Computed values

Compound; Symmetry; Method; Result
AgHg₂AsI₂; #122; r2SCAN+rVV10; "electron DOS mass 0.10 mₑ; lightest principal electron mass 0.10 mₑ; maximum directional electron effective mass 0.11 mₑ; interband spacing to the next-higher band at the electron band edge 2.74 eV; density of states effective mass of holes mdh 0.82 mₑ; mh* along the lightest direction 0.57 mₑ"
BaMn2P2; I4/mmm; r2SCAN+rVV10; "electron DOS mass 0.56 mₑ; lightest principal electron mass 0.25 mₑ; maximum directional electron effective mass 0.83 mₑ; interband spacing to the next-higher band at the electron band edge 0.72 eV; density of states effective mass of holes mdh 1.86 mₑ; mh* along the lightest direction 0.67 mₑ"
α-ZrI₂; -; r²SCAN; "electron DOS mass 3.02 mₑ; lightest principal electron mass 0.41 mₑ; interband spacing to the next-higher band at the electron band edge 0.05 eV; density of states effective mass of holes mdh 1.25 mₑ; mh* along the lightest direction 0.73 mₑ; largest principal effective mass of holes 1.00 mₑ"
LiCrTiS4; P2/m; r2SCAN+rVV10; "electron DOS mass 1.18 mₑ; lightest principal electron mass 0.21 mₑ; maximum directional electron effective mass 6.48 mₑ; interband spacing to the next-higher band at the electron band edge 0.61 eV; density of states effective mass of holes mdh 1.35 mₑ; mh* along the lightest direction 0.36 mₑ"
Na₄CuAuSb₂; #58; r2SCAN+rVV10; "electron DOS mass 0.46 mₑ; lightest principal electron mass 0.23 mₑ; maximum directional electron effective mass 0.59 mₑ; interband spacing to the next-higher band at the electron band edge 0.05 eV; density of states effective mass of holes mdh 0.64 mₑ; mh* along the lightest direction 0.30 mₑ"
Ba₂Mg₃MnSb₄; #156; r2SCAN+rVV10; "electron DOS mass 1.37 mₑ; lightest principal electron mass 0.47 mₑ; interband spacing to the next-higher band at the electron band edge 0.04 eV; density of states effective mass of holes mdh 0.71 mₑ; mh* along the lightest direction 0.38 mₑ; largest principal effective mass of holes 1.68 mₑ"
Cd₂As₃I; #15; r2SCAN+rVV10; "electron DOS mass 0.49 mₑ; lightest principal electron mass 0.21 mₑ; maximum directional electron effective mass 0.63 mₑ; interband spacing to the next-higher band at the electron band edge 1.09 eV; density of states effective mass of holes mdh 1.01 mₑ; mh* along the lightest direction 0.41 mₑ"
P-Cu₂WS₄; -; r2SCAN+D4; "electron DOS mass 1.78 mₑ; closest approach in energy of the next band to the lowest conduction band in the vicinity of the CBM 0.47 eV; lightest principal electron mass 0.81 mₑ; maximum directional electron effective mass 1.36 mₑ; interband spacing to the next-higher band at the electron band edge 0.69 eV; density of states effective mass of holes mdh 2.39 mₑ"
In₃CrO₆; #146; r2SCAN+U; "electron DOS mass 0.18 mₑ; closest approach in energy of the next band to the lowest conduction band in the vicinity of the CBM 1.36 eV; lightest principal electron mass 0.27 mₑ; maximum directional electron effective mass 0.29 mₑ; interband spacing to the next-higher band at the electron band edge 1.47 eV; density of states effective mass of holes mdh 3.92 mₑ"
chalcopyrite AgFeSe2; I-42d; r2SCAN+rVV10; "electron DOS mass 1.64 mₑ; lightest principal electron mass 1.19 mₑ; maximum directional electron effective mass 1.91 mₑ; interband spacing to the next-higher band at the electron band edge 0.18 eV; density of states effective mass of holes mdh 1.13 mₑ; mh* along the lightest direction 0.68 mₑ"
NaMn₂SbS; #99; r²SCAN; "electron DOS mass 1.13 mₑ; lightest principal electron mass 0.83 mₑ; maximum directional electron effective mass 2.64 mₑ; interband spacing to the next-higher band at the electron band edge 0.16 eV; density of states effective mass of holes mdh 2.76 mₑ; mh* along the lightest direction 0.32 mₑ"
TlAlO₂; #62; r²SCAN; "electron DOS mass 1.97 mₑ; lightest principal electron mass 0.39 mₑ; maximum directional electron effective mass 0.89 mₑ; interband spacing to the next-higher band at the electron band edge 0.00 eV; density of states effective mass of holes mdh 4.50 mₑ; mh* along the lightest direction 1.32 mₑ"
SrPbTi₂O₆; #107; r²SCAN; "electron DOS mass 1.684 mₑ; lightest principal electron mass 0.517 mₑ; maximum directional electron effective mass 27.725 mₑ; interband spacing to the next-higher band at the electron band edge 0.68 eV; density of states effective mass of holes mdh 2.345 mₑ; mh* along the lightest direction 0.743 mₑ"
CaGe₃HCl₅; #156; r²SCAN; "electron DOS mass 0.29 mₑ; lightest principal electron mass 0.07 mₑ; interband spacing to the next-higher band at the electron band edge 0.12 eV; density of states effective mass of holes mdh 1.29 mₑ; mh* along the lightest direction 0.32 mₑ; vertical energy spacing from the valence band edge to the next band below 0.00 eV"
NiMn₄S₅; #87; r2SCAN+rVV10; "electron DOS mass 9.27 mₑ; lightest principal electron mass 2.92 mₑ; maximum directional electron effective mass 9.47 mₑ; interband spacing to the next-higher band at the electron band edge 0.15 eV; density of states effective mass of holes mdh 0.80 mₑ; mh* along the lightest direction 0.37 mₑ"
Bi₆O₄S₅; #139; r2SCAN+rVV10; "electron DOS mass 1.19 mₑ; lightest principal electron mass 0.17 mₑ; interband spacing to the next-higher band at the electron band edge 0.16 eV; density of states effective mass of holes mdh 5.24 mₑ; mh* along the lightest direction 0.60 mₑ; vertical energy spacing from the valence band edge to the next band below 0.05 eV"